Computed values

crystal; space group; case; method; remark; result; lab value
alpha-Na₂MoO₄; -; -0.5% [001] uniaxial strain; r2SCAN; -; "lowest optical phonon frequency at Γ (imaginary shown as negative) 121.3 1/cm; average high-frequency dielectric constant 2.809; long-wavelength refractive index n∞ averaged over polarisation directions 1.676; birefringence (ne − no) -0.003"; unstrained Na2MoO4 (Fd-3m): refractive index 1.714
cubic InP; F4̄3m; -; TASK; -; calculated lowest direct bandgap 1.593 eV; band gap 1.35 eV (cubic (-43m))
FePdSi4; R-3m; -2.25% biaxial strain in the (0001) plane; WC; -; calculated band gap 0.00 eV; -
BaFe2SnO6; P4/mmm; -; PET-OMat-S (machine-learned potential); without LO-TO splitting; highest phonon wavenumber at q = 0 (without LO–TO splitting) 561 1/cm; -
TaNbW2Se8; Cmmm; -; PET-OMAD-S (machine-learned potential); -; lowest optical phonon frequency at Γ (imaginary shown as negative) 15.40 1/cm; -
TiRuIr₂O₈ (titanium ruthenium iridium oxide); Cmm2; +0.8% [010] uniaxial strain; PBEsol; -; average DOS within approximately ±0.4 eV of the Fermi level 0.490 states/eV per atom; -
Pb4SnSe5; R-3m; +1% biaxial strain in the (0001) plane; PBEsol; -; "strain energy per atom 1.238 meV/atom; mean in-plane stress σ∥ (positive = tensile) 0.724 GPa"; -
tetragonal ZrAl₃; -; +2% equibiaxial strain in (001), other strain components zero; r2SCAN; -; "average DOS within approximately ±0.2 eV of the Fermi level 0.267 states/eV per atom; strain energy per atom 12.04 meV/atom; mean in-plane stress σ∥ (positive = tensile) 5.267 GPa"; -